DFT results

r²SCAN + Boltzmann transport with a constant relaxation time predicts that TlCu4Se3 [P4/mmm, no. 123] (crystal structure from r2SCAN) (remark: this method missed its lab check on Hall coefficients for a constant mean free path; the mean Hall coefficient's sign depends on the scattering that is assumed; so anisotropic that a polycrystal's value can lie far from the mean) has an ordinary Hall coefficient R_0 at 295 K in a weak field parallel to a (negative for electron-like carriers) of -4.25 ×10⁻¹⁰ m³/C, a low-field ordinary R_H (295 K, H ∥ c) of 3.21 ×10⁻¹⁰ m³/C and an orientationally averaged weak-field ordinary Hall coefficient at 295 K of -1.76 ×10⁻¹⁰ m³/C.